DFT results

When K$_{2}$LiMnH$_{6}$ (space group Fm$\bar{3}$m) is calculated with r2SCAN meta-GGA, the calculated bandgap is 0.00 eV.

We ran r2SCAN meta-GGA on a (101)-oriented YCoNi surface (space group Imma) and found that its specific surface energy is 1.67 J/m2.